Simulation summary

- cyclo[C(CHC)CCHCHCH]_ad + O_ad → cyclo[C(CHC)CCCHCH]_ad + OH_ad on the (0001) surface of Ru: RPBE//rev-vdW-DF2 activation energy relative to the separately adsorbed reactants 1.68 eV
- reaction Ir(EtCp)(cod)* + H* → Ir(cod)* + EtCpH* on Ir(111), EtCpH: 1-ethylcyclopentadiene, cod: 1,5-cyclooctadiene: optB88-vdW//rev-vdW-DF2 (remark: the same calculation in rev-vdW-DF2 missed its lab check; the path may rise further; only an estimate, as no saddle converged) activation energy relative to the separately adsorbed reactants 0.89 eV
- elementary step MoO2I2* + H* → MoO2I* + HI* on Mo(321): rev-vdW-DF2 (remark: this method missed its lab check; only an estimate, as no saddle converged; the top lies below the separated reactants or products) activation energy relative to the separately adsorbed reactants 2.16 eV
- elementary step CH2CHCHCH2* + O* → CH2CHCHCH* + OH* on Rh(111): optB88-vdW//rev-vdW-DF2 (remark: the same calculation in rev-vdW-DF2 missed its lab check) activation energy relative to the separately adsorbed reactants 1.54 eV